Simulation summary

rev-vdW-DF2 predicts that the band of the Rh-C stretch of CH2 bonded to C and Rh (one mode per cell) at the reacting site after the step ZnEt2 → ZnEt* + Et* on bare rhodium (111) substrate (1.0 nm² cell) (remark: the product may have lower forms) has a mean bond distance of the stretching bonds of 2.099 Å.
rev-vdW-DF2 predicts that the band of the symmetric Si-C stretch of CH3 bonded to Si (mixed with the symmetric Si-O stretch of O bonded to two Si; one mode per cell) at the reacting site before the step O-SiMe3* + AlMe2(OiPr) → O-AlMe(OiPr)* + SiMe4 (earlier: SiMe3(NMe2) binds at O-H and loses NMe2 as HNMe2) on Q³ α-cristobalite SiO2(101) surface (4.9 SiOH nm⁻²) (1.6 nm² cell) has a mean bond distance of the stretching bonds of 1.871 Å.
PBEsol predicts that the band of the symmetric Si-Cl stretch of Cl bonded to Si (mixed with the motion of the slab's own bonds; Si-Si stretch of Si bonded to three Cl and Si; the lower in wavenumber of 2 such; one mode per cell) at the reacting site after the step SiCl4(g) → SiCl3* + Cl* (at two bonded surface atoms (bare Si and bare Si)) on otherwise H-covered Si(110) (1.3 nm² cell) (remark: the product may have lower forms) has a mean bond distance of the stretching bonds of 2.054 Å.
rev-vdW-DF2 predicts that the band of the antisymmetric Mo-C stretch of C bonded to Mo and O (the lower in wavenumber of 2 such; 2 modes per cell) at the reacting site after the step Mo(CO)6 → Mo(CO)5* + CO on hydroxylated m-HfO2(-111) with 2.3 terminal and 2.3 bridging OH groups per nm² (1.3 nm² cell) (remark: the product may have lower forms) has a mean bond distance of the stretching bonds of 2.072 Å.
r2SCAN+rVV10 predicts that the band of the N-H stretch of weakly hydrogen-bonded NH bonded to two Si (one mode per cell) at the reacting site after the step Ru(dmbd)(CO)3 → Ru(dmbd)(CO)2* + CO (dmbd = 2,3-dimethylbutadiene) on β-Si3N4(0001) with 6.0 NH2/nm² and 6.0 NH/nm² (1.5 nm² cell) (remark: the product may have lower forms) has a mean bond distance of the stretching bonds of 1.017 Å, a Cartesian force constant of the bonded pair projected onto the bond axis of 39.5 eV/Å² and a d(H···N) of 2.37 Å.
rev-vdW-DF2 predicts that the band of the C-H stretch of CH3 bonded to N (the 2nd highest in wavenumber of 6 such; 2 modes per cell) at the reacting site after the step Hf(NMe2)4 → Hf(NMe2)3* + NMe2* on adsorbate-free AlN(10-10) (0.9 nm² cell) (remark: the product may have lower forms) has a mean bond distance of the stretching bonds of 1.095 Å.
PBEsol predicts that the band of the antisymmetric C-H stretch of CH2 bonded to C and N (the higher in wavenumber of 2 such; 2 modes per cell) at the reacting site after the step Hf(NEtMe)4 → Hf(NEtMe)3* + NEtMe* on p(2×2) buckled-dimer reconstruction of clean Ge(100) (1.3 nm² cell) (remark: another conformer than in r2SCAN+rVV10; the product may have lower forms) has a mean bond distance of the stretching bonds of 1.109 Å.
rev-vdW-DF2 gives the band of the C-C stretch of C bonded to three C and Mo (mixed with the bend of CH bonded to two C and three Mo; one mode per cell) at the reacting site after the step Pt(MeCp)Me3 → Pt(MeCp)Me2* + Me* on bare Mo(110) (1.1 nm² cell) (remark: other bonds also changed, which the equation doesn't show; the product may have lower forms) a mean bond distance of the stretching bonds of 1.502 Å.
rev-vdW-DF2 predicts that the band of the O-H stretch of weakly hydrogen-bonded OH bonded to three La (2 modes per cell) at the reacting site after the step O-H* + MoO2Cl2 → O-MoO2Cl* + HCl on hexagonal La2O3(0001) hydroxylated to 10.0 OH groups per nm² (1.2 nm² cell) (remark: one of several forms of this termination; the product may have lower forms) has a mean bond distance of the stretching bonds of 0.975 Å.
PBEsol gives the band of the Mo-Cl stretch of Cl bonded to Mo (the lower in wavenumber of 2 such; one mode per cell) at the reacting site after the step O-MoCl4* + H2O → O-MoCl3(OH)* + HCl (earlier: MoCl5 binds at O-H and loses Cl as HCl) on hydroxyl-covered (0001) face of alpha-Al2O3 with 15.3 bridged OH groups/nm² (1.4 nm² cell) (remark: the product may have lower forms) a mean bond distance of the stretching bonds of 2.327 Å.
rev-vdW-DF2 gives the band of the Ga-O stretch of OH bonded to Ga (the lower in wavenumber of 2 such; one mode per cell) at the reacting site after the step O-ZrCl3* + H2O → O-ZrCl2(OH)* + HCl (earlier: ZrCl4 binds at O-H and loses Cl as HCl) on amorphous InGaZnO4 with 6.9 OH per nm² (1.2 nm² cell) (remark: one small patch, and a learned potential made the glass; other bonds also changed, which the equation doesn't show; the product may have lower forms) a mean bond distance of the stretching bonds of 1.830 Å.
PBEsol gives the band of the Mo-O stretch of O bonded to Mo (one mode per cell) at the reacting site after the step MoO2Cl2 → MoO2Cl* + Cl* on bare GaN(10-10) (1.0 nm² cell) (remark: the product may have lower forms) a mean bond distance of the stretching bonds of 1.670 Å.
rev-vdW-DF2 predicts that the band of the Hf-Cl stretch of Cl bonded to Hf (mixed with the Hf-O stretch of O bonded to Hf and three Zr; one mode per cell) at the reacting site after the step O-H* + O-HfCl3* → (O)2HfCl2* + HCl (earlier: HfCl4 binds at O-H and loses Cl as HCl) on hydroxylated (-111) surface of monoclinic ZrO2 with 4.5 bridging OH groups per nm² (1.3 nm² cell) (remark: the product may have lower forms) has a mean bond distance of the stretching bonds of 2.368 Å.
r2SCAN+rVV10 predicts that the band of the Ga-Cl stretch of Cl bonded to Ga (one mode per cell) at the reacting site after the step MoO2Cl2 → MoO2Cl* + Cl* on adsorbate-free GaAs(110) (1.4 nm² cell) (remark: the product may have lower forms) has a mean bond distance of the stretching bonds of 2.186 Å and a Cartesian force constant of the bonded pair projected onto the bond axis of 10.6 eV/Å².
r2SCAN+rVV10 predicts that the band of the C-H stretch of CH bonded to two C and Ru (5 modes per cell) at the reacting site after the step RuCp2 → Ru(C5H5)* + C5H5* on Ir(111) with fcc-site O at one-quarter-monolayer coverage in a (2×2) arrangement (1.0 nm² cell) (remark: the product may have lower forms) has a mean bond distance of the stretching bonds of 1.081 Å and a Cartesian force constant of the bonded pair projected onto the bond axis of 33.9 eV/Å².
r2SCAN+rVV10 gives the band of the symmetric C-H stretch of CH3 bonded to Pt (2 modes per cell) at the reacting site after the step Pt(MeCp)Me3 → Pt(MeCp)Me2* + Me* on O/Ru(0001) at θ = 1/4 ML, hcp hollow sites, (2×2) (1.0 nm² cell) (remark: the product may have lower forms) a mean bond distance of the stretching bonds of 1.093 Å and a Cartesian force constant of the bonded pair projected onto the bond axis of 30.2 eV/Å².
rev-vdW-DF2 predicts that the band of the C-H stretch of CH3 bonded to Si and W (mixed with the antisymmetric C-H stretch of CH3 bonded to N; the higher in wavenumber of 2 such; 2 modes per cell) at the reacting site after the step SiMe3(NMe2) → SiMe3* + NMe2* on bare tungsten (110) substrate (1.1 nm² cell) (remark: the product may have lower forms) has a mean bond distance of the stretching bonds of 1.103 Å.
r2SCAN+rVV10 predicts that the band of the antisymmetric C-H stretch of CH3 bonded to Si (4 modes per cell) at the reacting site after the step SiMe3(NMe2) → SiMe3* + NMe2* on bare (010) surface of β-Ga2O3 (1.4 nm² cell) (remark: the product may have lower forms) has a mean bond distance of the stretching bonds of 1.095 Å and a Cartesian force constant of the bonded pair projected onto the bond axis of 29.8 eV/Å².